First-principles data

Crystal & Symmetry & Case & Theory & Remark & Result \\
\hline
orthorhombic MgGeN2 & Pna21 & Ir substituting for Ge, 1 in 8 & optB88-vdW & - & M$_{tot}$ per cell 1 μ_B; maximum local spin moment 0.459 μ_B \\
Ag$_2$WSe$_4$ & - & niobium on the tungsten site in a sheet, 1 out of 4 & r2SCAN & doubtful & M$_{tot}$ per cell 0.500 μ_B; maximum local spin moment 0.054 μ_B \\
Be$_2$Hg$_5$Te$_7$ & Cm, #8 & neutral mercury vacancy (site 4 of 5), cell size N$_{atoms}$ = 42 & r2SCAN & doubtful: the moment doesn't fit the electron count, so bands are partly filled on this k-mesh & M$_{tot}$ per cell 0.664 μ_B; maximum local spin moment 0.058 μ_B \\
tetragonal SrHfO$_3$ & - & gold on the hafnium site, 1 out of 8 & TM & doubtful & M$_{tot}$ per cell 0.112 μ_B; maximum local spin moment 0.047 μ_B \\
Hf$_3$ZrS$_7$Se & Pm, #6 & vanadium on the hafnium site (site 2 of 3), 1 out of 6 & r2SCAN+D3(BJ) & - & M$_{tot}$ per cell 1.062 μ_B; maximum local spin moment 1.257 μ_B \\
Ca$_2$RhIn$_3$ & R$\bar{3}$m, #166 & titanium on the calcium site, 1 out of 8 & PBEsol & doubtful & M$_{tot}$ per cell 1.138 μ_B \\
MgCuVO$_4$ & Cmcm, #63 & hafnium on the vanadium site, 1 out of 4 & PBEsol & - & M$_{tot}$ per cell 1 μ_B; maximum local spin moment 0.224 μ_B \\
NiSeO4 & Cmcm & S substituting for Se, 1 in 6 & SCAN+rVV10 & - & M$_{tot}$ per cell 12 μ_B; maximum local spin moment 1.719 μ_B \\
CaGeO$_3$ perovskite & Pnma, #62 & vanadium on the germanium site, 1 out of 8 & AM05 & - & M$_{tot}$ per cell 1 μ_B; maximum local spin moment 0.908 μ_B \\
ordered Mg$_{0.25}$Zn$_{0.75}$O & P2$_1$/m, #11 & neutral zinc vacancy (site 1 of 3), cell size N$_{atoms}$ = 32 & r2SCAN-L & - & M$_{tot}$ per cell 2 μ_B; maximum local spin moment 0.176 μ_B \\
LiLa$_2$FeO$_6$ & R$\bar{3}$, #148 & rhodium on the iron site, 1 out of 4 & vdW-DF-cx & not the ground state & M$_{tot}$ per cell 11 μ_B; maximum local spin moment 2.240 μ_B \\
Bi2TeO5 & Aem2 & Al substituting for Te, 1 in 4 & r2SCAN+D3(BJ) & - & M$_{tot}$ per cell 1 μ_B; maximum local spin moment 0.227 μ_B \\
TiVO4 & P-1 & S substituting for O (site 3 of 4), 1 in 24 & LDA+U & - & M$_{tot}$ per cell 6 μ_B; maximum local spin moment 1.005 μ_B \\
Fe$_8$Zn & I4/mmm, #139 & neutral boron in an interstitial position, cell size N$_{atoms}$ = 27 & HISS & doubtful & M$_{tot}$ per cell 65.05 μ_B \\
RbKBrI & P4/mmm, #123 & neutral iodine vacancy, cell size N$_{atoms}$ = 32 & r2SCAN & - & M$_{tot}$ per cell 1 μ_B; maximum local spin moment 0.010 μ_B \\
Cd$_3$Zn$_5$Se$_4$Te$_4$ & R3m, #160 & bromine on the selenium site (site 2 of 4), 25% Br-doped & r2SCAN & doubtful & M$_{tot}$ per cell 0.371 μ_B; maximum local spin moment 0.128 μ_B \\
Zn$_2$Si$_{33}$C$_{35}$ & P1, #1 & pair arrangement: intermediate & PBEsol & doubtful & M$_{tot}$ per cell 0.242 μ_B; maximum local spin moment 0.031 μ_B; E$_{int}$ of the pair (< 0 for attraction) -0.173 eV \\
VNICl$_3$ & - & sulfur on the chlorine site (site 3 of 3) in a sheet, 5.56% S-doped & PBEsol & - & M$_{tot}$ per cell 1 μ_B; maximum local spin moment 0.283 μ_B \\
ilmenite-type ZnGeO$_3$ & R$\bar{3}$, #148 & iron on the zinc site, 1 out of 8 & PBEsol & - & M$_{tot}$ per cell 4.074 μ_B; maximum local spin moment 3.443 μ_B \\
Si$_2$CN$_4$ & Pc, #7 & tellurium on the nitrogen site (3-fold site), 1 out of 16 & MS-PBEl & - & M$_{tot}$ per cell 1 μ_B; maximum local spin moment 0.241 μ_B \\
BiRhF6 & R-3 & Co substituting for Rh, 1 in 4 & PBEsol & - & M$_{tot}$ per cell 3.985 μ_B; maximum local spin moment 2.968 μ_B \\
ScTlGeBr6 & P312 & Pb substituting for Tl, 1 in 6 & LDA & - & M$_{tot}$ per cell 1 μ_B; maximum local spin moment 0.151 μ_B \\
LiZn$_2$GaO$_4$ & I$\bar{4}$2m, #121 & neutral lithium on the zinc site, cell size N$_{atoms}$ = 32 & PBEsol+D3(BJ) & doubtful & M$_{tot}$ per cell 0.427 μ_B; maximum local spin moment 0.044 μ_B \\
chalcopyrite AgInS$_2$ & - & zirconium on the indium site, 1 out of 8 & r2SCAN+rVV10 & doubtful: the moment doesn't fit the electron count, so bands are partly filled on this k-mesh & M$_{tot}$ per cell 0.778 μ_B; maximum local spin moment 0.344 μ_B \\
zinc-blende AlAs & F$\bar{4}$3m, #216 & nickel on the aluminum site, 1 out of 16 & PBEsol+SOC & doubtful: the moment doesn't fit the electron count, so bands are partly filled on this k-mesh & M$_{tot}$ per cell 1.882 μ_B; maximum local spin moment 0.888 μ_B; magnitude of the largest atomic orbital magnetic moment 0.097 μ_B \\
ScAlO$_3$ perovskite & - & iron on the aluminum site, 1 out of 8 & r2SCAN+rVV10 & - & M$_{tot}$ per cell 5 μ_B; maximum local spin moment 4.101 μ_B \\
ZnAl$_2$Te$_4$ & P$\bar{4}$2m, #111 & indium on the zinc site, 1 out of 4 & TPSS & - & M$_{tot}$ per cell 0.901 μ_B; maximum local spin moment 0.176 μ_B \\
CuSiO$_3$ & Pmma, #51 & vanadium on the silicon site, 1 out of 8 & r2SCAN & not the ground state; doubtful & M$_{tot}$ per cell 7 μ_B; maximum local spin moment 0.722 μ_B \\
ZrNbMn$_2$ & Fm$\bar{3}$m, #225 & tantalum on the niobium site, 1 out of 8 & PBEsol & doubtful & M$_{tot}$ per cell 3.135 μ_B \\
ordered InSe$_{0.5}$S$_{0.5}$ & P3m1, #156 & arsenic on the selenium site (site 2 of 3), 1 out of 9 & LDA & doubtful & M$_{tot}$ per cell 0.121 μ_B; maximum local spin moment 0.026 μ_B \\
GaAl$_3$PAs$_3$ & P3m1, #156 & neutral arsenic vacancy (next to 3 Al and 1 Ga), cell size N$_{atoms}$ = 32 & PBEsol+D3 & doubtful: the moment doesn't fit the electron count, so bands are partly filled on this k-mesh & M$_{tot}$ per cell 0.665 μ_B; maximum local spin moment 0.050 μ_B \\
FeCo$_5$Ge$_3$ & P6$_3$/mcm, #193 & neutral germanium on the cobalt site (14-fold site), cell size N$_{atoms}$ = 36 & PBEsol & doubtful & M$_{tot}$ per cell 13.95 μ_B \\